First-principles data

With r2SCAN+rVV10, we obtain for a single Ru adatom on Ta(110) with Cu in a quarter of its top layer (remark: the added element's arrangement is assumed) a distance to the closest Ta atom at the energetically most favorable site of 2.39 angstrom, a height above the topmost atom of the clean surface at the most stable adsorption site of 1.26 angstrom, a Bader charge at the most stable site of -0.93 e and an abs(μ_spin) on the adatom (Hirshfeld, lowest site) of 0.00 μ_B.
Calculations on interstitial-type Hf defect near the interface of a monoclinic HfO2(001) layer on non-crystalline SiO2 (z = 1.1 Å into a-SiO2 (z = 0 at interface 2), nearest bonded atoms 5 O at q = +4 and 6 O at q = -2) with TASK (remark: one site in one model; includes a wider rearrangement of the stack; the defect moves or rebonds away from this site; not converged with the cell's size; the same calculation in HSE06 missed its lab check) yield an Et − EV (+4/+2, m-HfO2) of 3.38 eV.
With transition-state theory on RPBE with r2SCAN+rVV10's prefactor, we obtain for a Hf adatom on Mo(110) (remark: the same calculation in r2SCAN+rVV10 missed its lab check on barriers) a hopping rate per path in the easiest direction at 25 °C of 2.7e+06 s⁻¹, a hopping rate per path in the easiest direction at 100 °C of 3.7e+07 s⁻¹, a hopping rate per path in the easiest direction at 250 °C of 7.3e+08 s⁻¹ and a hopping rate per path in the easiest direction at 400 °C of 3.8e+09 s⁻¹.
Calculations on gaseous SiMe2(OMe)2 (name: dimethoxydimethylsilane) with binary-encounter-Bethe (BEB) theory on Hartree-Fock orbitals with an ωB97M-V threshold (remark: not checked against measurements) yield a Maxwellian EII rate coefficient at kT_e = 2 eV of 2.1e-16 m³/s, a Maxwellian EII rate coefficient at kT_e = 3 eV of 2.1e-15 m³/s, a Maxwellian EII rate coefficient at kT_e = 5 eV of 1.6e-14 m³/s and a Maxwellian EII rate coefficient at kT_e = 10 eV of 1e-13 m³/s.
Calculations on tricarbonyl(trimethylenemethane)ruthenium adsorbed on a full inhibitor layer of HCOOH (bound by HCOOH → CHO2* + ½ H2; 5.6 per nm²), less one molecule per cell, on bare TiN(100) (1.78 nm² cell, gas at 10 Pa) with transition-state theory on r2SCAN+rVV10 (remark: not checked against measurements; with estimated vibrations) yield a log10 of the equilibrium fractional coverage of the molecular (non-dissociated) precursor state at 250 °C, ignoring its reactions of -5.1.
With HSE06 on r2SCAN geometries, we obtain for an O atom (bonded to 1 In and 2 Ga; to 2 In and 1 Ga without the defect; 3.92 Å from the defect) at an O vacancy holding one H (charge -1; as H on metal; the missing O was bonded to 3 Ga; nearest metals Ga at 2.1 Å, Ga at 2.2 Å, Ga at 2.3 Å, Ga at 3.1 Å and Ga at 3.7 Å) in non-crystalline In-Ga oxide of metal composition In:Ga = 1:5 (remark: such values missed their lab check; a learned potential made the glass; metals trap two of the electrons, and in HSE06 such forms are almost never as stable as charge +1; includes a lasting rearrangement of the glass) a ¹⁷O QCC (C_Q) of 5.65 MHz.
Calculations on antipolar orthorhombic (Pbca) HfO2 with Si on 3.12% of the cation sites (stress-free, one quasi-random Hf31SiO64 cell) with HSE06 on r2SCAN+rVV10 geometries (remark: not checked against measurements) yield a computed bandgap (counting any defect levels) of 5.7 eV.
Calculations on monoclinic (P21/c) HfO2 with Sm on 12.5% of the cation sites and compensating vacancies on 3.12% of the O sites (stress-free, one quasi-random Hf28Sm4O62 cell) with r2SCAN+rVV10 yield an ECN of Sm of 6.6, a mean Sm bond length of 2.329 angstrom, an ECN of Hf of 6.5, a mean Hf bond length of 2.122 angstrom, an ECN of O of 3.3 and a mean O bond length of 2.136 angstrom.
Calculations on SiH3Cl adsorbed on amorphous Si3N4 with 4.3 NH2 and 4.3 NH per nm² (1.16 nm² cell) with transition-state theory on HSE06-D3(BJ)//r2SCAN+rVV10 (remark: not checked against measurements; one patch of a glass that a learned potential made; the slab has a lower form) yield a molecular desorption activation energy from the local Arrhenius slope at 250 °C of 0.90 eV, a log10 k_des (k_des in s⁻¹) for desorption of the intact molecule at 150 °C of 6.2, a log10 k_des (k_des in s⁻¹) for desorption of the intact molecule at 250 °C of 8.3, a log10 k_des (k_des in s⁻¹) for desorption of the intact molecule at 350 °C of 9.7 and a log10 k_des (k_des in s⁻¹) for desorption of the intact molecule at 450 °C of 10.7.
Calculations on F at an interstitial site in amorphous In-Ga-Zn oxide (In:Ga:Zn = 10:1:1 at. ratio) (at a site where it rests at charge -1 as a fluoride ion, with F bonded to In at 2.20 Å, Ga at 2.22 Å, In at 2.25 Å, In at 2.47 Å, Fermi level at the conduction band minimum, against ½F2) with HSE06 (remark: a learned potential made the glass; not checked against measurements; one site in one model; includes a lasting rearrangement of the glass) yield an E_f (q = -1) of -2.43 eV.
With LC-ωPBE-D3(BJ)/SMD//B3LYP-D4, we obtain for the aqueous cleavage of the Si-Si bond of SiH-Si under the dimer of a nine-atom cage cut from Si(100) and capped with H (a cluster model of silicon) by HF (extra explicit H2O: 3, etchant: 1 mol/L, pathway: direct, no adduct) (remark: this method missed its lab check; rough, as its top isn't a saddle) a Gibbs energy of activation at 25 °C taken as the largest increase from the reactants or any preceding minimum of 134.9 kJ/mol and a log10 of the Eyring rate constant per bond (s⁻¹) at 25 °C and 1 M etchant of -10.8.
With r2SCAN+rVV10, we obtain for AlMe3 adsorbed on α-cristobalite SiO2(101) with 4.9 single silanols per nm² (not dissociated, surface concentration 0.61E14 cm-2) a net atoms-in-molecules (Bader) charge on the adsorbate of 0.05 e and an adsorption-induced vacuum level shift of 0.26 eV.
With r2SCAN+rVV10, we obtain for N2 on fluorinated β-phase Ga2O3(010) with terminal and bridging F densities of 2.9 and 8.7 nm⁻² (not dissociated, surface concentration 0.73E14 cm-2) (remark: the surface is metastable, as it has a lower form) a closest bonding distance of adsorbate N to surface Ga of 2.26 angstrom and a maximum change in N–N bond length upon adsorption of -0.002 angstrom.
Calculations on the aqueous cleavage of the Si-N bond of Si(CH3)(OH)2-NHSiH3 (a cluster model of SiCN) by water (3 further explicit waters, in pure water, associative path) with ωB97M-V/C-PCM//B3LYP-D4 (remark: this method missed its lab check; ωB97M-V's Si-N barriers are far below those from measured etch rates) yield a Gibbs energy of activation at 25 °C taken as the largest increase from the reactants or any preceding minimum of 101.0 kJ/mol and a lg(k/s⁻¹) per bond from Eyring theory in pure H2O at 25 °C of -4.9.
Calculations on gaseous CH3C(CH3)NC(CH3)O (10 Pa in 100 Pa of N2) with unimolecular rate theory on CCSD(T)//PBE0-D3(BJ) (remark: the same calculation in ωB97M-V missed its lab check on main-group rates; faster routes may be missing) yield a log10 of an upper bound on the total one-step unimolecular decomposition rate in s⁻¹ at 100 °C of -24.5, a log10 of an upper bound on the total one-step unimolecular decomposition rate in s⁻¹ at 200 °C of -15.2, a log10 of an upper bound on the total one-step unimolecular decomposition rate in s⁻¹ at 300 °C of -9.1, a log10 of an upper bound on the total one-step unimolecular decomposition rate in s⁻¹ at 400 °C of -4.8 and a temperature at which the upper bound on the total single-step unimolecular decomposition rate constant reaches 0.01 s⁻¹ of 490 °C.
With transition-state theory on optB88-vdW//r2SCAN+rVV10, we obtain for tricarbonyl(trimethylenemethane)ruthenium adsorbed on a full inhibitor layer of acetic acid (bound by AcOH + OH* → C2H3O2* + H2O; 3.4 per nm²), less one molecule per cell, on amorphous WO3, OH coverage 4.1 nm⁻² (native WOx model) (supercell area of 1.46 nm²) (remark: not checked against measurements; one patch of a glass that a learned potential made; with estimated vibrations) a molecular desorption activation energy from the local Arrhenius slope at 250 °C of 0.84 eV, a log10 k_des (k_des in s⁻¹) for desorption of the intact molecule at 150 °C of 7.6, a log10 k_des (k_des in s⁻¹) for desorption of the intact molecule at 250 °C of 9.5 and a log10 k_des (k_des in s⁻¹) for desorption of the intact molecule at 350 °C of 10.8.
Calculations on a B atom (in BCl2; bonded to 2 Cl, and to Si of the surface) of reacted BCl3 (split into BCl2 (on Si) and Cl (on Si)) on pristine p(2×2)-reconstructed Si(100) with buckled dimers (surface concentration Γ = 0.85 nm⁻²) with r2SCAN on r2SCAN+rVV10 geometries (remark: other products may be lower; less sure, as electrons probably drifted into a level that the hole pulls down) yield a Bader atomic charge q(B) in the core-hole final state, hole charge counted of -0.19 e and a gain in QTAIM electron population of the adsorbate due to the core hole (exaggerates the charge transfer) of 0.78.
With RPBE-D3//r2SCAN+rVV10, we obtain for InMe3 adsorbed on fluorinated anatase TiO2(101), with 5.2 terminal F and 5.2 bridging F per nm² (coverage 0.86 per nm², reacted: split into InCH3 (on F and O) and C2H6 (unbound), 2 In-C bonds opened and 1 C-C bond formed) (remark: not checked against measurements; electrons probably enter the slab's conduction band, so it's sensitive to the cell and method; other products may be lower) a reactive adsorption energy from the gas (negative if exothermic) of -2.29 eV.
With r2SCAN on HSE06 geometries, we obtain for N on O's site next to a vacancy of Zn in wurtzite ZnO (P63mc) (charge 0, spin 1/2, about C1 symmetry, nucleus: O with 4 Zn at 1.96 to 2.02 Å, 3.0 Å from the atom with the most spin) (remark: this charge is never the stable one) an electric quadrupole interaction constant eQV_zz/h of O-17 of -0.38 MHz and a Voronoi spin population of the atom of 0.020 electrons.
Calculations on Pb on Zr's site in ZrO2 (Pca21) with HSE06 (remark: spin-orbit coupling matters here, and is left out; the host's gap may be too narrow) yield a transition level (0/-2) above Ev of 2.94 eV and a transition level (0/-2) below Ec of 2.59 eV.
With PBEsol, we obtain for polar orthorhombic (space group No. 29) HfO2 co-substituted with Al (6.25% of cation sites) and Ti (3.12% of cation sites) plus compensating O-site vacancies (1.56% of O sites) (zero external stress, single Hf29Al2TiO63 SQS cell, concerted ferroelectric switching by O migration across the cation layers via Pbcm) (remark: the same calculation in r2SCAN+rVV10 missed its lab check; real films switch at far lower fields) a forward-switching intrinsic Ec, from the steepest gradient of the energy–polarization path of 18.1 MV/cm and an Ec,int from the path's maximum slope, backward direction of 15.4 MV/cm.
With scalar-relativistic r2SCAN, we obtain for an isolated pair of neutral Al and Ta atoms (lowest electronic state found, head-on collision, by centre-of-mass energy) (remark: not checked against measurements; lacks spin-orbit coupling, which matters here) a r_min(E = 1 eV) of 1.920 angstrom, a r_min(E = 3 eV) of 1.799 angstrom, a r_min(E = 10 eV) of 1.562 angstrom, a r_min(E = 30 eV) of 1.307 angstrom and a r_min(E = 100 eV) of 1.031 angstrom.
Calculations on the perovskite compound YScO3 (Pnma structure fully optimized at 0 GPa, pseudocubic axes chosen so that a ≤ b ≤ c) with PBEsol (remark: the same calculation in PBEsol on the r2SCAN+rVV10 structure missed its lab check) yield a high-frequency dielectric constant along a of 4.85, a high-frequency dielectric constant along b of 4.85 and an ε∞ (E ∥ c) of 4.59.
Calculations on single-crystal titanium with (0001) surface orientation with r2SCAN+rVV10 yield a vacuum work function of 4.0 eV.
With CCSD(T)//ωB97X-D3(BJ), we obtain for the gas-phase dissociative electron attachment e⁻ + C2F5CN → CF3CFCN + F⁻ (parent molecule: pentafluoropropionitrile) (remark: not checked against measurements) a thermochemical onset at 0 K of 1.24 eV.
Calculations on the dissociation of adsorbed CO2 into adsorbed CO and adsorbed O on the Ru/Si-terminated (110) surface of CsCl-type RuSi with RPBE//rev-vdW-DF2 (remark: not checked against measurements) yield an energy of reaction with all species adsorbed separately of -0.53 eV.
With HSE06, we obtain for an O vacancy near the interface of Al2O3 on cation-terminated In0.5Ga0.5As(001) (4.5 Å into the amorphous Al2O3 from interface 2, the lower cation-terminated (001) face of In0.5Ga0.5As against Al2O3, at a site bonded to 3 Al, Fermi level at the VBM of In0.5Ga0.5As, against O2 molecules) (remark: one site in one model; a lower structure may be missing; not checked against measurements) an E_f (q = +2) of 2.68 eV.
Calculations on the reaction SiH2N(CH3)2* → N(CH3)2* + SiH2* on Si-terminated NbSi2(10-12) with r2SCAN+rVV10//rev-vdW-DF2 (remark: not checked against measurements) yield an energy of reaction with all species adsorbed separately of -0.20 eV.
With r2SCAN ΔSCF on r2SCAN+rVV10 geometries, we obtain for a Cl atom (bonded to Al; accepting an H bond from O; one of 2 alike) of intact adsorbed AlMeCl2 on amorphous Al2O3 with 7.2 OH per nm² (coverage 0.90 per nm²) (remark: not checked against measurements; one small patch, and a learned potential made the glass; the surface is metastable, as it has a lower form) a core-level Cl 2p3/2 binding-energy shift (relative to Cl bonded to Al in gaseous AlMeCl2) of -1.53 eV, an initial-state part of the Cl 2p3/2 shift (relative to Cl bonded to Al in gaseous AlMeCl2) of -0.57 eV and a final-state (screening) part of the Cl 2p3/2 shift (relative to Cl bonded to Al in gaseous AlMeCl2) of -0.96 eV.
With DD-RSH-CAM, we obtain for a B dopant on an In site in wurtzite InN (P6_3mc) (remark: an unsure finite-size correction; this method missed its lab check) a transition level (+4/+3) above Ev of 0.59 eV and a transition level (+4/+3) below Ec of 0.09 eV.
Calculations on gaseous AlMe2⁺ (singlet, cation of: dimethylaluminium) with ωB97X-D3(BJ) yield a r(Al-C) (center to ligand) of 1.903 angstrom and a θ(C–Al–C) of 180 degrees.
With scalar-relativistic Hartree-Fock, we obtain for an isolated neutral Na–Sr atom pair (vs. Ecm, classical scattering on the repulsive part of V(r), lowest state found) (remark: not checked against measurements) a diffusion cross section at 100 eV of 3.55 Å², a diffusion cross section at 300 eV of 1.91 Å², a diffusion cross section at 1000 eV of 0.940 Å² and a diffusion cross section at 3000 eV of 0.424 Å².